DFT results

Formula  Symmetry  System  Functional  Remark  Result
BiO3V  P2_1/c, No. 14  -  r2SCAN+U  without LO-TO splitting  highest Γ-point phonon frequency 630 cm-1
AlGeLi  F-43m, No. 216  -  HSE06  -  theoretical bandgap energy 0.4 eV
Ag2O3Pd  R32, No. 155  temperature: 900, bands: hse06, doping: 19  Boltzmann transport at a constant relaxation time (r2SCAN's bands fitted to HSE06's, with spin-orbit coupling)  -  thermopower at n = 10¹⁹ cm⁻³ and T = 900 K within the constant scattering time approximation -554 uV/K; electron conductivity effective mass at 900 K and a carrier concentration of 10¹⁹ cm⁻³ 1.38 m₀; complexity factor at 900 K under 10¹⁹ cm⁻³ electron doping 2.4; maximum n-type power factor at 900 K (τ = 10 fs) 49.0 μW/(cm K²); peak thermoelectric power factor (PF) for electrons along the most favorable axis at 900 K with a constant relaxation time of 10 fs 66.5 μW/(cm K²); best-to-worst-axis S²σ ratio at 900 K, at the electron concentration that maximises the best-axis S²σ 4.8
LaNb3S6  P6_322, No. 182  -  r2SCAN+rVV10  -  K0 88 GPa
Ba7O21TiZr6  R-3, No. 148  -  r²SCAN  -  K0 164 GPa
Ge2HfO6  P4_2/mnm, No. 136  start: r²SCAN, carriers: holes  G0W0@r2SCAN, with spin-orbit coupling where it matters, averaged at 300 K, over all directions  -  average effective mass of holes in one-shot GW 2.13 m₀
wurtzite OZn  P6_3mc, No. 186  -  strained cells' levels (r2SCAN, without spin-orbit coupling)  -  deformation potential Ξ of the conduction band 3.9 eV
CuAgAsP3  P21/c  temperature: 600, bands: hse06, carriers: holes, doping: 19  perturbation theory (r2SCAN)  -  ion-clamped dielectric constant passed to AMSET 15.7
Mg12N3Sc2  P-3m1, No. 164  -  PBEsol  -  bulk resistivity at room temperature 13 uOhm cm
NiTc9  Amm2, No. 38  -  r²SCAN  -  volume per atom 14 Å³/atom
Ag2Ba2KLiPo2Te4  Pmmn, No. 59  -  r2SCAN+rVV10  -  lowest principal plasma energy 0.07 eV; ratio of the two largest principal plasma energies (smaller/larger) 0.98; solar absorptivity of a planar surface 53 %; visible light transmittance of a film 10 nm thick 84 %; localized surface plasmon resonance quality factor −ε1/ε2 at 633 nm 0.00; optical reflectivity at a wavelength of 633 nm 46 %
Al4CuSc  I4/mmm, No. 139  -  r²SCAN  -  lowest principal resistivity ρ_min at 300 K (phonon scattering only) 8.35 uOhm cm; maximum-to-minimum directional resistivity ratio 3.63; phonon-limited resistivity at 77 K from the Ziman formula (r2SCAN) 1.20 uOhm cm; r2SCAN relative temperature coefficient of the electron-phonon resistivity, d(ln ρ)/dT, at 300 K 0.393 % per K; electron transport lifetime τtr at 300 K (Drude model, r2SCAN) 21.5 fs; r2SCAN plasma frequency 4.55 eV
Al3C5Hf3  P6_3/mmc, No. 194  -  r²SCAN  -  volume per atom 12 Å³/atom
AsSc2Te  P6_3/mmc, No. 194  (10-11) surface  r2SCAN+rVV10  -  γ_surf 1.1 J/m2
CsIn3S5  P2_1/c, No. 14  -  r2SCAN+rVV10 with independent particles and HSE06's gap  -  Abbe value 14.1
O6PoTi2  C2/c, No. 15  (2 0 -1) surface  r²SCAN  perhaps lowered by a distortion  γ_surf 0.7 J/m2
Lu4Sc9Si2S11  P-1  (-212) surface  r²SCAN  -  γ_surf 0.7 J/m2
PaAu2Sn  P63/mmc  -  r²SCAN  -  K0 114 GPa
O13Ti4V2  C2/c, No. 15  -  HSE06  -  theoretical minimum direct band gap 2.98 eV
Se6Si2SnZr  C2, No. 5  -  G0W0@r2SCAN  -  G₀W₀ valence-band complexity factor 3.9; G₀W₀ quasiparticle hole mass in the direction of smallest mass 0.56 m₀; hole mass mh at the G_0W_0 level (max. over directions) 1.42 m₀; assured hole complexity factor (G0W0) 3.9; assured valence-band density of states effective mass in the G0W0 approximation 1.95 m₀
GaOs2Ta  Fm-3m, No. 225  gap: HSE06  PBEsol, with independent particles  -  thickness giving an optical density (OD) of 3 at a wavelength of 193 nm 36 nm; index of refraction of the film at 193 nm 1.77; k (film, λ = 193 nm) 2.89
B3NbTc  Cmcm, No. 63  -  r²SCAN  -  D_calc 7.80 g/cm3; decomposition energy (negative if stable) 1 meV/atom; energy of cohesion 6.89 eV per atom; N(EF) 0.27 per eV per atom
Mn3Co3Ge2As  P-62m  -  r²SCAN  -  shear modulus 77 GPa; Young's modulus E 196 GPa
AgCuF4  P-1, No. 2  -  r2SCAN+U  -  volume per atom 13 Å³/atom
HfO12S4Zr7  P222_1, No. 17  -  r²SCAN  -  heat of formation -3.2 eV per atom
PdPtSe2  Pmmm, No. 47  carriers: both  HSE06 with spin-orbit coupling where it matters, averaged at 300 K, over all directions  -  HSE06 mean hole effective mass mh* 0.50 m₀
Bi2K2Mg4SeTe  P2_1, No. 4  -  r2SCAN+rVV10  -  D_calc 4.20 g/cm3; decomposition energy (negative if stable) 11 meV/atom; energy of cohesion 2.81 eV per atom
MgSn6O12  R-3  -  r²SCAN  -  theoretical bandgap energy 0.0 eV
Zr3TiO8  I-42m  (100) surface  r²SCAN  -  γ_surf 1.5 J/m2
Au2K2Mg  Immm, No. 71  -  r2SCAN+rVV10, for the best-conducting or the mean polarisation  -  energy ħω_pl of the lowest plasma resonance (highest-conductivity or mean polarisation) 7.28 eV
AlZr3N2  P63/mmc  (10-12) surface  r²SCAN  -  γ_surf 1.9 J/m2
MgN6Sc3Zr2  C2/m, No. 12  -  r²SCAN  -  shear modulus 165 GPa; Young's modulus E 395 GPa